{"compound": "w-aluminum nitride", "system": "Hf_Al–V_Al pair, charge 0, spin 1, about Cs symmetry, nucleus: Al with 4 N at 1.87 to 1.89 Å, 1.89 Å from the atom with the most spin, mean of 2 alike", "method": "HSE", "remark": "the isotropic part lacks core polarization", "principal ²⁷Al hyperfine value (smallest in size) [MHz]": -11.5, "principal ²⁷Al hyperfine value (middle in size) [MHz]": -13.3, "principal ²⁷Al hyperfine value (largest in size) [MHz]": -13.7}
{"compound": "single Pd-for-Ni substitution 5.0 Å under the mixed Ni–Si termination of NiSi(010)", "system": "axes b < a < c", "method": "rev-vdW-DF2", "remark": "this method missed its lab check on pure metals", "substitution energy (Pd taken from solid Pd, Ni returned to ferromagnetic solid Ni) [eV]": 0.22}
{"compound": "ruthenium aluminide (RuAl)", "space_group": "Pm-3m", "system": "randomly distributed Ru_Al substitutional defects, 11.8 per 100 lattice sites, or 24% of the Al sites, begun with parallel moments, atoms at rest, averaged over directions", "method": "LDA + Kubo-Greenwood on PBEsol geometries", "residual resistivity of one spin channel alone (spin parallel to the starting moments) [μΩ cm]": 260, "residual resistivity of one spin channel alone (spin antiparallel to the starting moments) [μΩ cm]": 260}
{"compound": "amorphous indium zinc oxide with an atomic In:Zn ratio of 1:5", "system": "O atom (bonded to 4 Zn; 2.93 Å from the defect) at an O vacancy holding two H (charge 0; as two H on metals; the missing O was bonded to 2 In and 2 Zn; nearest metals Zn at 1.9 Å, In at 2.2 Å, In at 2.5 Å, Zn at 2.7 Å and Zn at 3.6 Å)", "method": "r²SCAN", "remark": "such values missed their lab check; a learned potential made the glass", "quadrupole coupling C_Q of ¹⁷O [MHz]": -1.71, "field-gradient asymmetry η": 0.21}
{"compound": "hexagonal gallium nitride", "system": "Pd_Ga, charge +1, spin 1, about C3v symmetry, nucleus: Ga with 4 N at 1.93 to 1.98 Å, 3.18 Å from the atom with the most spin, mean of 3 alike", "method": "DD-PBE0 on HSE06 geometries", "quadrupole coupling eQVzz/h of ⁶⁹Ga [MHz]": 14.0, "net spin on the atom (in its Voronoi cell) [electrons]": -0.001}
{"compound": "Si3H8(ads) → SiH3SiH2(ads) + SiH3(ads) on Si-terminated MoSi2(112) (tetragonal phase) precovered with 8.1×10¹⁴ Cl atoms/cm²", "system": "1.24 nm² cell", "method": "rev-vdW-DF2", "remark": "this method missed its lab check on clean surfaces' barriers; the surface itself rearranges; the layer has a lower arrangement that the search missed; the layer rearranges into a higher form than its reference, and a lower one may exist; may include a further rebuilding of the surface; DFT didn't follow the whole path", "activation barrier from the adsorbed reactant [eV]": 2.79}
{"compound": "HfZrO4", "space_group": "Pc", "system": "Ga on Hf's site next to interstitial H, polar orthorhombic phase, Hf and Zr in alternate (001) planes, charge -1, spin 1/2, about C1 symmetry, nucleus: Zr with 7 O at 2.03 to 2.28 Å, 3.28 Å from the atom with the most spin", "method": "r2SCAN on HSE06 geometries", "remark": "this charge is never the stable one; the isotropic part is numerically unsure by about 3 MHz; the isotropic part lacks core polarization; in a test radical the isotropic part was over 25% off the all-electron value", "isotropic ⁹¹Zr hyperfine coupling a [MHz]": -2.73}
{"compound": "hafnium nitride (HfN)", "space_group": "Fm-3m", "system": "I interstitial migration, at rest I takes a site of N and pushes that atom out", "method": "r²SCAN", "remark": "not checked against measurements; the lowest interstitial has a host atom off its site, which may take a high barrier to reach; the small cell strains the interstitial, raising its energy; the small cell strains the saddle, raising its energy; a lower path may have been missed; reaching this path from the most stable site may cost more", "migration barrier for diffusion in three dimensions (without zero-point energy) [eV]": 3.54, "migration barrier for diffusion in three dimensions (with zero-point energy) [eV]": 3.53}